When the O atom (of those within 4 Å) whose 1s level changes most at an O vacancy holding one H (charge -1; with two electrons trapped on metals) in a-InGaZnO$_4$ model prepared by cooling at 3 K/ps is calculated with HSE06 on r2SCAN geometries (remark: such values missed their lab check; a learned potential made the glass; some sites may ionize in a larger cell; some sites include a lasting rearrangement of the glass; most sites are probably less stable than at charge +1), the average absolute ¹⁷O quadrupole coupling constant C_Q for 29 sites is 4.14 MHz, the minimum magnitude of the ¹⁷O quadrupolar coupling constant C_Q over 29 sites is 1.92 MHz, the maximum magnitude of the ¹⁷O quadrupolar coupling constant C_Q over 29 sites is 6.47 MHz, the 1σ width of the distribution of oxygen-17 quadrupolar coupling (C_Q) magnitudes over 29 sites is 1.36 MHz, the mean absolute nuclear quadrupole coupling constant C_Q of oxygen-17 across the 3 sites bonded to 2 gallium and 1 zinc neighbours is 4.20 MHz and the mean absolute nuclear quadrupole coupling constant C_Q of oxygen-17 across the 3 sites bonded to 1 gallium and 2 zinc neighbours is 5.39 MHz.

We ran optB88-vdW//rev-vdW-DF2 on AlH(CH3)2 adsorbed on Al/Cu-terminated θ-CuAl2(101) (remark: the same calculation in rev-vdW-DF2 missed its lab check) and found that its ΔE$_{ads}$ (negative for stable adsorption) is -1.39 eV and its formation energy, ΔE$_{form}$, using solid Al, CH$_4$ gas and H$_2$ gas as references is 0.22 eV.

When substitutional Cu on the Hf site in HfSiO$_4$ in I4$_1$/amd, no. 141 (charge -1, spin 1, about C2v symmetry, nucleus: Cu with 6 O at 1.99 to 2.18 Å, part of the defect and with the most spin) is calculated with DD-PBE0 on HSE06 geometries, the spin density integrated over the atom's Voronoi cell is 1.108 electrons.

When an O atom (bonded to 1 In and 3 Zn; 3.82 Å from the defect) at interstitial H (charge +1; as a hydroxyl; nearest metals Zn at 2.2 Å, Zn at 2.4 Å, Zn at 2.4 Å, Zn at 2.5 Å and Zn at 3.2 Å) in amorphous InGaZnO_x (In/Ga/Zn molar ratio 2/1/3) is calculated with r²SCAN (remark: not checked against measurements; a learned potential made the glass; includes a lasting rearrangement of the glass; without the cell's charged background, about 0.2 eV higher per unit of positive charge; with the core hole its sign may differ), the ΔE$_B$(O 1s, initial state) with respect to the pristine-film O average is -0.06 eV and the ΔE$_B$(O 1s, initial state) with respect to the same site in the defect-free cell is 0.06 eV.